Simulation summary

| compound | space group | theory | result |
|---|---|---|---|
| WTa₂Si₆ | C222 | r2SCAN meta-GGA | mean net atomic charge of Ta from Bader analysis 0.94 e; mean net atomic charge of W from Bader analysis 0.21 e; mean net atomic charge of Si from Bader analysis -0.35 e |
| Al₃Zn₂Y₃ | Cmcm | r2SCAN meta-GGA | mean net atomic charge of Y from Bader analysis 1.51 e; mean net atomic charge of Zn from Bader analysis -1.54 e; mean net atomic charge of Al from Bader analysis -0.48 e |
| Zr₄CaSe₈ | R3̄m | r2SCAN+rVV10 | mean net atomic charge of Ca from Bader analysis 1.48 e; mean net atomic charge of Zr from Bader analysis 1.93 e; mean net atomic charge of Se from Bader analysis -1.15 e |
| Nb13In2 | P-1 | r2SCAN meta-GGA | mean net atomic charge of Nb from Bader analysis 0.10 e; mean net atomic charge of In from Bader analysis -0.66 e |
| GdScSi | I4/mmm | r2SCAN meta-GGA | mean net atomic charge of Gd from Bader analysis 1.31 e; mean net atomic charge of Si from Bader analysis -2.30 e |
| Ga₂PdNi₃La₂ | P3m1 | r2SCAN meta-GGA | mean net atomic charge of La from Bader analysis 1.44 e; mean net atomic charge of Ni from Bader analysis -0.59 e; mean net atomic charge of Pd from Bader analysis -0.96 e; mean net atomic charge of Ga from Bader analysis -0.07 e |
| (H₃O)Ga(H₅O₂)F₅·2H₂O | Pc | r2SCAN+rVV10 | mean net atomic charge of Ga from Bader analysis 2.22 e; mean net atomic charge of O from Bader analysis -1.26 e; mean net atomic charge of H from Bader analysis 0.66 e; mean net atomic charge of F from Bader analysis -0.78 e |
| ZnRu₃ | P6̄m2 | r2SCAN meta-GGA | mean net atomic charge of Ru from Bader analysis -0.07 e; mean net atomic charge of Zn from Bader analysis 0.21 e |
| PtC₁₀N₂H₈Cl₂F₂ | P1̄ | r2SCAN+rVV10 | mean net atomic charge of N from Bader analysis -1.26 e; mean net atomic charge of H from Bader analysis 0.13 e; mean net atomic charge of Pt from Bader analysis 0.73 e; mean net atomic charge of C from Bader analysis 0.32 e; mean net atomic charge of Cl from Bader analysis -0.53 e; mean net atomic charge of F from Bader analysis -0.69 e |
| Cu2SeS3 | Pm | r2SCAN meta-GGA | mean net atomic charge of Cu from Bader analysis 0.64 e; mean net atomic charge of Se from Bader analysis -0.10 e; mean net atomic charge of S from Bader analysis -0.40 e |
| GaAgCu₂ | Pmmn | r2SCAN meta-GGA | mean net atomic charge of Cu from Bader analysis -0.01 e; mean net atomic charge of Ag from Bader analysis -0.22 e; mean net atomic charge of Ga from Bader analysis 0.25 e |
| Re₂O₁₁P₂ | Pnma | r2SCAN meta-GGA | mean net atomic charge of Re from Bader analysis 2.94 e; mean net atomic charge of P from Bader analysis 3.92 e; mean net atomic charge of O from Bader analysis -1.25 e |
| C₂₂H₂₄O₄S₂ | P1̄ | r2SCAN+rVV10 | mean net atomic charge of C from Bader analysis 0.15 e; mean net atomic charge of H from Bader analysis 0.06 e; mean net atomic charge of O from Bader analysis -1.19 e; mean net atomic charge of S from Bader analysis -0.01 e |
| C40 NbSi2 | P6422 | r2SCAN meta-GGA | mean net atomic charge of Nb from Bader analysis 0.90 e; mean net atomic charge of Si from Bader analysis -0.45 e |
| MnZr | Fd3̄m | r2SCAN meta-GGA | mean net atomic charge of Zr from Bader analysis 0.75 e; mean net atomic charge of Mn from Bader analysis -0.75 e |
| K₂CaMg₅Si₈O₂₄H₂ | C2 | r2SCAN meta-GGA | mean net atomic charge of K from Bader analysis 0.87 e; mean net atomic charge of Ca from Bader analysis 1.65 e; mean net atomic charge of Mg from Bader analysis 1.77 e; mean net atomic charge of H from Bader analysis 0.54 e; mean net atomic charge of Si from Bader analysis 3.33 e; mean net atomic charge of O from Bader analysis -1.66 e |